DFT results

cubic Rh [Fm-3m], [100] tensile test at a constant confining pressure of 8 GPa, other stresses relaxed, stress and strain measured from the hydrostatically compressed state by PBEsol → true tensile stress (at 1% tensile strain) 3.73 GPa, true tensile stress (at 2.5% tensile strain) 9.16 GPa, true tensile stress (at 5% tensile strain) 17.6 GPa, true tensile stress (at 7.5% tensile strain) 25.0 GPa, true tensile stress (at 10% tensile strain) 31.0 GPa
AlN [P63mc], periodically ordered alloy containing 1 Ge_Al per 8 Al lattice sites, WZ structure, P3m1 Al7GeN8 cell, charge state q = 0, tension ∥ [0001], other σij = 0 by PBEsol → true tensile stress (at 1% tensile strain) 2.52 GPa, true tensile stress (at 2.5% tensile strain) 6.47 GPa, true tensile stress (at 5% tensile strain) 13.1 GPa, true tensile stress (at 7.5% tensile strain) 19.5 GPa, true tensile stress (at 10% tensile strain) 24.9 GPa, true tensile stress (at 12.5% tensile strain) 29.2 GPa
TiN [Fm-3m], in tension along [110], other stresses relaxed by r²SCAN (remark: past the first instability in r2SCAN) → true tensile stress (at 15% tensile strain) 46.0 GPa, true tensile stress (at 17.5% tensile strain) 49.1 GPa, true tensile stress (at 20% tensile strain) 51.3 GPa, true tensile stress (at 22.5% tensile strain) 52.5 GPa, true tensile stress (at 25% tensile strain) 53.5 GPa, true tensile stress (at 27.5% tensile strain) 54.5 GPa
SiO2 [P3121], α-quartz structure, in tension along [2-1-10], other stresses relaxed by r²SCAN → true tensile stress (at 30% tensile strain) 41.0 GPa, true tensile stress (at 32.5% tensile strain) 44.5 GPa
cubic Ge [Fd-3m], [100] tensile test at a constant confining pressure of 4 GPa, other stresses relaxed, stress and strain measured from the hydrostatically compressed state by RPBE → true tensile stress (at 27.5% tensile strain) 14.6 GPa
GaAs [F-43m], periodically ordered alloy containing 1 Sc_Ga per 8 Ga lattice sites, F-43m Ga7ScAs8 cell, zero net charge, [111] tensile loading, transverse and shear stresses relaxed by PBEsol → true tensile stress (at 15% tensile strain) 10.4 GPa, true tensile stress (at 16.2% tensile strain) 10.4 GPa, true tensile stress (at 17.5% tensile strain) 9.65 GPa
RuAl [Pm-3m], in uniaxial strain normal to (110), lateral lattice held by r²SCAN (remark: run without spin, though a magnetic state lies lower at the highest stress; past the first instability in r2SCAN) → true tensile stress (at 18% tensile strain) 36.7 GPa, true tensile stress (at 21% tensile strain) 38.4 GPa, true tensile stress (at 24% tensile strain) 39.2 GPa, true tensile stress (at 27% tensile strain) 39.2 GPa, true tensile stress (at 30% tensile strain) 38.5 GPa, true tensile stress (at 33% tensile strain) 37.3 GPa
Si [Fd-3m], periodically ordered alloy containing 1 Sn_Si per 32 Si lattice sites, I-43m Si31Sn cell, zero net charge, [111] tensile loading, transverse and shear stresses relaxed by PBEsol → true tensile stress (at 1% tensile strain) 1.70 GPa, true tensile stress (at 2.5% tensile strain) 4.17 GPa, true tensile stress (at 5% tensile strain) 8.08 GPa, true tensile stress (at 7.5% tensile strain) 11.6 GPa, true tensile stress (at 10% tensile strain) 14.7 GPa, true tensile stress (at 12.5% tensile strain) 17.2 GPa